DFT results

1. wurtzite aluminum nitride (P63mc), Ga_Al-V_Al associate, charge -2, spin 1/2, about Cs symmetry, nucleus: N with 2 Al at 1.86 Å and 1 Ga at 1.92 Å, with the most spin: PBEsol on HSE06 geometries ¹⁴N Fermi contact hyperfine constant 22.1 MHz, axial part b of the ¹⁴N hyperfine interaction (A∥ = a_iso + 2b) 28.5 MHz, ¹⁴N nuclear quadrupole coupling constant 3.40 MHz, integrated spin magnetization in the atom's Voronoi volume 0.624 electrons